Calculated properties

SSeSn (space group P3m1), free-standing 2D crystal, 4-layer by PBE+D3(BJ) -> cleaving energy 0.35 J/m2
4H-tin(IV) sulfide, free-standing 2D crystal, 4-layer by PBE+D3(BJ) -> cleaving energy 0.33 J/m2
ε-indium monoselenide, free-standing 2D crystal, 1L by PBE+D3(BJ) -> cleaving energy 0.30 J/m2
alpha-SnO (space group P4/nmm), sheet, 2 layers by PBE+D3(BJ) -> cleaving energy 0.57 J/m2
IPZr (space group P3m1), free-standing 2D crystal, 2-layer by LDA -> cleaving energy 0.38 J/m2
AsBi₂SbSeTe₅ (space group Pm), free-standing 2D crystal, 2-layer by PBE+D4 -> cleaving energy 0.45 J/m2
ordered SnS₀.₅Se₀.₅ (space group Amm2), free-standing 2D crystal, 3-layer by rev-vdW-DF2 -> cleaving energy 0.50 J/m2
AsCd₂I (space group P3m1), free-standing 2D crystal, 1L by PBE+D3(BJ) -> cleaving energy 0.27 J/m2